Calculations on CdHf₂ in #139 with revPBE+SOC yield a density of states within about 0.2 eV of the Fermi level of 0.700 states/eV per atom and a mean Fermi velocity of 3.210 10⁵ m/s.

Calculations on WTi5C6 in C2/m with DFT (PBE) yield a density of states within about 0.4 eV of the Fermi level of 0.267 states/eV per atom.

Calculations on the (100) surface of PtNiAl2 in I4/mmm (8.3 Å film) with r2SCAN meta-GGA yield a work function of 4.8 eV.

Calculations on a CdHgS₃Zn(112̄0) slab in #156 (t_film = 6.1 Å) with DFT (PBE) yield a computed smallest direct gap of 1.555 eV.

With rSCAN, we obtain for an Ag dopant on a Zn site (site 2 of 3) in Cd₂MgO₆Zn₃ in #156 (substitution level 1/9) (remark: doubtful: the moment doesn't fit the electron count, so bands are partly filled on this k-mesh) a net spin moment of the cell of 0.750 μB and a largest spin moment on one atom of 0.230 μB.

With r2SCAN meta-GGA, we obtain for neutral interstitial Co in Au₅CoSn₆ in #164 (36 atoms/cell) a density of states within about 0.4 eV of the Fermi level of 0.450 states/eV per atom.

With DFT (PBEsol), we obtain for In₂S₃ in #169 a lattice constant a of 6.907 Å and a lattice constant c of 18.63 Å.

Calculations on an As₂BeGe(112̄0) slab in #160 (t_film = 5.7 Å) with PBE+rVV10L yield a work function of 5.3 eV.

With r2SCAN meta-GGA, we obtain for N substituting for H in δ-TiH2 in Fm-3m (1 in 16) a lattice constant a of 4.465 Å, a mean distance from the doped site to its 4 nearest neighbours of 1.916 Å and a change in volume per atom of 3.838 %.

Calculations on the (10-10) surface of MnZnSe2 in P-3m1 (9.8 Å film) with DFT-LDA (remark: doubtful: it includes the strain energy of another functional's geometry) yield a surface energy of 0.6 J/m².

With DFT (PBE), we obtain for an AsGaInSb(100) slab in #25 (t_film = 15.3 Å) an ionization potential of 4.6 eV.

Calculations on a neutral Zn-site vacancy (site 4 of 5) in Mg₃S₄Se₄Zn₅ in #6 (32 atoms/cell) with DFT (PBEsol) (remark: doubtful: the moment doesn't fit the electron count, so bands are partly filled on this k-mesh) yield a net spin moment of the cell of 1.133 μB and a largest spin moment on one atom of 0.141 μB.

With MACE-MPA-0+D3(BJ) (machine-learned potential), we obtain for an antiferrodistortive O₃SrTi(100) slab (t_film = 8.3 Å) a surface energy of 1.4 J/m².

Calculations on a neutral H interstitial in Se in P3121 (under -1% of biaxial strain in the (0001) plane, 27-atom cell) with DFT (PBEsol) yield a largest shift of a host atom of 0.318 Å.

Calculations on a neutral Te-on-Se antisite defect (site 5 of 5) in Cd₆Se₅Te in #156 (36 atoms per supercell, pure elements as reference) with DFT (PBEsol) yield a formation energy of 0.4 eV.

With WC, we obtain for an As dopant on a Se site in Mg₃S₂Se in #164 (substitution level 1/4) (remark: doubtful: the moment doesn't fit the electron count, so bands are partly filled on this k-mesh) a net spin moment of the cell of 0.555 μB and a largest spin moment on one atom of 0.218 μB.

Calculations on an ultrathin sheet of Al₂SSe in #160 (layer number N = 1) with PBE+D3(BJ) yield a mean distance to the nearest neighbour of 2.384 Å, a height between the outermost atoms of 4.818 Å and a lattice constant a of 3.639 Å.

With DFT (PBEsol), we obtain for an Al₅As₄P(112̄0) slab in #160 (t_film = 8.0 Å) a computed smallest direct gap of 1.348 eV.

With PBE+D3(BJ), we obtain for an ultrathin sheet of GaIn₅Se₃Te₃ in #8 (layer number N = 1) an ionization potential of 5.6 eV.

Calculations on AsBi₇ in #160 with DFT (PBEsol) yield an energy of mixing from Bi and As in the R-3m structure of 24.85 meV/atom.

With DFT (PBE), we obtain for a wurtzite AlSb(112̄0) slab (t_film = 8.8 Å) an ionization potential of 5.0 eV. Experiment gives AlSb (phase not stated) an ionisation energy of 5.22 eV (photothreshold).

With revPBE, we obtain for CHfN₂Ti₂ in #44 a density of states within about 0.4 eV of the Fermi level of 0.352 states/eV per atom.

With DFT (PBE), we obtain for a C dopant on a N site (next to 3 Ga and 3 In) in AlGaInN₃ in #156 (with 8.33% carbon) (remark: doubtful) a net spin moment of the cell of 0.249 μB and a largest spin moment on one atom of 0.041 μB.

With HSEsol, we obtain for CSTl₂V in #187 a largest spin moment on one atom of 1.163 μB.

With HSE06+D3(BJ), we obtain for a slab cut parallel to the (110) plane of SZn (thickness ≈ 10 Å, Se substituted for the outermost S) an ionization potential of 6.3 eV.

Calculations on a neutral Mo-site vacancy in B₂Mo in #194 (48 atoms/cell) with rev-vdW-DF2 yield a density of states within about 0.4 eV of the Fermi level of 0.280 states/eV per atom.

Calculations on a Ti dopant on a Mn site (site 1 of 2) in Al₁₁Mn₄ in #2 (substitution level 1/8) with DFT (PBE) yield a substitution energy of 0.4 eV.

Calculations on AlGa₂O₆Sc in #146 with MS2 (remark: doubtful: it includes the strain energy of another functional's geometry) yield an energy of mixing from GaAlO3 and GaScO3 in the R32 structure of 2.685 meV/atom.

Calculations on C substituting for N (next to 3 Ge) in Ge3Si3N8 in P-6 (1 in 16) with MS2 (remark: doubtful: it includes the strain energy of another functional's geometry) yield a substitution energy of 2.5 eV.

With PBE0@PBE, we obtain for a zinc-blende CdS(110) slab in #216 (t_film = 6.3 Å) a computed band gap of 3.3 eV. In the lab, bulk CdS (sphalerite, F-43m) shows a band gap of 2.42 eV (298 K).

Calculations on a neutral Sb-on-In antisite in InSbNi2O6 in R3 (40-atom cell) with DFT (PBE) (remark: not the ground state) yield a mean outward shift of the defect site's first shell of neighbours of 0.040 Å and a largest shift of a host atom of 0.047 Å.

Calculations on the (11-20) surface of CuPt-ordered Ga2AsSb in R3m (6.4 Å film) with PBE+D3(BJ) (remark: doubtful: it includes the strain energy of another functional's geometry) yield a surface energy of 0.7 J/m².